DFT results

r²SCAN+rVV10 run on amorphous Si3N4 surface carrying 4.3 × 10¹⁴ NH2/cm² and 4.3 × 10¹⁴ NH/cm², band of the rock of CH3 bonded to N (the 4th highest in wavenumber of 4 such; 5 modes per cell) at the reacting site after the step N-H* + Hf(NMe2)4 → N-Hf(NMe2)3* + HNMe2, 1.2 nm² cell (remark: such values missed their lab check in r2SCAN+rVV10; one small patch, and a learned potential made the glass; the product may have lower forms) finished: harmonic wave number of the lowest-energy mode in the band = 1079 cm^-1, highest harmonic frequency in the band = 1100 cm^-1
r²SCAN+rVV10 run on otherwise H-covered Si(110), band of the antisymmetric C-H stretch of CH3 bonded to Si (2 modes per cell) at the reacting site after the step SiH3CH3(g) → SiH3* + CH3* (at two bonded surface atoms (bare Si and bare Si)), 1.3 nm² cell (remark: the product may have lower forms) finished: harmonic wave number of the lowest-energy mode in the band = 3101 cm^-1, highest harmonic frequency in the band = 3117 cm^-1
r²SCAN+rVV10 run on hydroxylated α-cristobalite SiO2(101) (single silanols, 4.9 OH/nm²), band of the antisymmetric deformation of CH3 bonded to C (mixed with the scissor of CH2 bonded to C and N; 2 modes per cell) at the reacting site before the step O-Hf(NEtMe)(OH)2* + H2O → O-Hf(OH)3* + HNEtMe (earlier: Hf(NEtMe)4 binds at O-H and loses NEtMe as HNEtMe, then H2O replaces the grafted group's NEtMe with OH, releasing HNEtMe (twice)), 1.6 nm² cell (remark: such values missed their lab check in r2SCAN+rVV10) finished: harmonic wave number of the lowest-energy mode in the band = 1481 cm^-1, highest harmonic frequency in the band = 1493 cm^-1
r²SCAN+rVV10 run on Rh(111) with no preadsorbed species, band of the rock of CH3 bonded to C (mixed with the twist of CH2 bonded to C and Zn; the 3rd highest in wavenumber of 4 such; 3 modes per cell) at the reacting site after the step ZnEt2 → ZnEt* + Et*, 1.0 nm² cell (remark: such values missed their lab check in r2SCAN+rVV10; the product may have lower forms) finished: harmonic wave number of the lowest-energy mode in the band = 902 cm^-1, highest harmonic frequency in the band = 934 cm^-1
r²SCAN+rVV10 run on dimerized Ge(100)-(2×1) slab with one Ge–OH and one Ge–H bond per dimer (all Ge–OH on the same side of the row), band of the rock of CH3 bonded to N (mixed with the N-C stretch of CH2 bonded to C and N; rock of CH3 bonded to C; the higher in wavenumber of 2 such; 3 modes per cell) at the reacting site after the step O-H* + Hf(NEtMe)4 → O-Hf(NEtMe)3* + HNEtMe, 1.3 nm² cell (remark: the product may have lower forms) finished: harmonic wave number of the lowest-energy mode in the band = 1230 cm^-1, highest harmonic frequency in the band = 1255 cm^-1
r²SCAN+rVV10 run on Mo(110)-(2×1)-O with O in threefold hollows at half-monolayer coverage, band of the antisymmetric deformation of CH3 bonded to Si (mixed with the antisymmetric deformation of CH3 bonded to N; umbrella of CH3 bonded to N; 7 modes per cell) at the reacting site after the step SiMe3(NMe2) → SiMe3* + NMe2*, 1.1 nm² cell (remark: such values missed their lab check in r2SCAN+rVV10; the product may have lower forms) finished: harmonic wave number of the lowest-energy mode in the band = 1419 cm^-1, highest harmonic frequency in the band = 1448 cm^-1
r²SCAN+rVV10 run on TiN(111), with a full layer of O in the places of the next N, band of the symmetric Ti-O stretch of O bonded to three Ti (the lower in wavenumber of 2 such; 11 modes per cell), 0.9 nm² cell (remark: such values missed their lab check in r2SCAN+rVV10; an idealized termination) finished: harmonic wave number of the lowest-energy mode in the band = 526 cm^-1, highest harmonic frequency in the band = 560 cm^-1
r²SCAN+rVV10 run on Ir(111) with no preadsorbed species, band of the antisymmetric N-C stretch of CH3 bonded to N (mixed with the rock of CH3 bonded to N; the 3rd highest in wavenumber of 3 such; 3 modes per cell) at the reacting site after the step Ti(NMe2)4 → Ti(NMe2)3* + NMe2*, 1.0 nm² cell (remark: such values missed their lab check in r2SCAN+rVV10; the product may have lower forms) finished: harmonic wave number of the lowest-energy mode in the band = 1014 cm^-1, highest harmonic frequency in the band = 1032 cm^-1
r²SCAN+rVV10 run on Ru(0001) with no preadsorbed species, band of the antisymmetric C-H stretch of CH3 bonded to three Ru (4 modes per cell) at the reacting site before the step AlMe2* → AlMe* + Me* (earlier: AlMe3 monomer dissociates at its bond to Me), 1.0 nm² cell (remark: such values missed their lab check in r2SCAN+rVV10; one Me had left the Al atom beforehand, which the equation doesn't show; other bonds also changed, which the equation doesn't show) finished: harmonic wave number of the lowest-energy mode in the band = 2814 cm^-1, highest harmonic frequency in the band = 2860 cm^-1
r²SCAN+rVV10 run on clean α-Al2O3(0001) surface, band of the rock of CH3 bonded to N (the 4th highest in wavenumber of 4 such; 5 modes per cell) at the reacting site after the step SiMe2(NMe2)2 → SiMe2(NMe2)* + NMe2*, 1.4 nm² cell (remark: such values missed their lab check in r2SCAN+rVV10; other bonds also changed, which the equation doesn't show; the product may have lower forms) finished: harmonic wave number of the lowest-energy mode in the band = 1089 cm^-1, highest harmonic frequency in the band = 1155 cm^-1
r²SCAN+rVV10 run on adsorbate-free hexagonal La2O3(0001), band of the antisymmetric La-O stretch of O bonded to three La and Mo (mixed with the La-O stretch of O bonded to La and Mo; 2 modes per cell) at the reacting site after the step MoO2Cl2 → MoO2Cl* + Cl*, 1.2 nm² cell (remark: such values missed their lab check in r2SCAN+rVV10; the product may have lower forms; less sure, as it couples to atoms that were held) finished: harmonic wave number of the lowest-energy mode in the band = 486 cm^-1, highest harmonic frequency in the band = 493 cm^-1
r²SCAN+rVV10 run on hydroxylated monoclinic HfO2(-111), with 2.3 terminal OH and 2.3 bridging OH per nm², band of the bend of OH bonded to two Hf (the lower in wavenumber of 2 such; 2 modes per cell) at the reacting site before the step O-H* + MoF6 → O-MoF5* + HF, 1.3 nm² cell (remark: such values missed their lab check in r2SCAN+rVV10; other bonds also changed, which the equation doesn't show) finished: harmonic wave number of the lowest-energy mode in the band = 925 cm^-1, highest harmonic frequency in the band = 946 cm^-1
r²SCAN+rVV10 run on amorphous InGaZnO4 with 6.9 OH per nm², band of the bend of OH bonded to Ga and In (the 3rd highest in wavenumber of 3 such; 2 modes per cell) at the reacting site before the step O-H* + AlMe3 → O-AlMe2* + CH4, 1.2 nm² cell (remark: such values missed their lab check in r2SCAN+rVV10; one small patch, and a learned potential made the glass) finished: harmonic wave number of the lowest-energy mode in the band = 800 cm^-1, highest harmonic frequency in the band = 815 cm^-1
r²SCAN+rVV10 run on Al(111) with no preadsorbed species, band of the antisymmetric deformation of CH3 bonded to N (4 modes per cell) at the reacting site after the step SiMe3(NMe2) → SiMe3* + NMe2*, 1.1 nm² cell (remark: such values missed their lab check in r2SCAN+rVV10; the product may have lower forms) finished: harmonic wave number of the lowest-energy mode in the band = 1448 cm^-1, highest harmonic frequency in the band = 1496 cm^-1